Computed values

[r²SCAN] triclinic NaH4O2I (P-1), substitutional Cl on the I site, substituted fraction x = 1/6: substitution energy E_sub = -0.68 eV
[r2SCAN+SOC] CaZn2Al2 (Cmme), Tl substituting for Al (5-fold site), 1 in 12: substitution energy E_sub = 0.20 eV
[GGA-PBEsol] rhombohedral BiBaO3 (R-3), substitutional Al on the Bi site (site 1 of 2), substituted fraction x = 1/8: substitution energy E_sub = -3.32 eV
[GGA-PBEsol] rhombohedral ZnCd6S4Se3 (R3m), substitutional Sb on the S site (site 3 of 4), substituted fraction x = 1/12 (remark: doubtful: it relaxed to a cell whose proportions differ from the given one's by over 8%): substitution energy E_sub = 2.57 eV